We ran DFT-r2SCAN on the (10-1) surface of Na4Ba3Ge2N6 in C2/m and found that its surface energy is 0.64 J/m².

We ran DFT-r2SCAN on the (111) surface of Ta2WTc in Fm-3m and found that its surface energy is 3.52 J/m².

We ran r2SCAN+rVV10 on the (041) face of Sr3Ir in Cmcm and found that its surface energy is 0.44 J/m².

When the (010) face of wolframite InNbO4 is calculated with DFT-r2SCAN, the surface energy is 0.90 J/m².

When the (110) surface of AlTiNbO6 in P42nm is calculated with DFT-r2SCAN, the surface energy is 1.06 J/m².

We ran DFT-r2SCAN on the (2-1-13) face of SrHg3Ti4O12 in R-3 (remark: may be polar) and found that its surface energy is 1.21 J/m².

We ran r2SCAN+rVV10 on the (001) surface of Ge4SeS7 in C2/c and found that its surface energy is 0.13 J/m².

We ran DFT-r2SCAN on the (01-12) face of Mn3Ni5Sn4 in P-3m1 (remark: perhaps lowered by a distortion) and found that its surface energy is 1.12 J/m².

When the (001) surface of TaRe5Te8 in P1 is calculated with r2SCAN+rVV10, the surface energy is 0.39 J/m².

When the (001) face of CaMg2Rh in Pnma is calculated with DFT-r2SCAN, the surface energy is 0.88 J/m².

We ran DFT-r2SCAN on the (110) face of Nb6IrSi in Pmna and found that its surface energy is 2.50 J/m².

We ran r2SCAN+rVV10 on the (1-11) face of Ag2Mg5Cd3I18 in P1 and found that its surface energy is 0.20 J/m².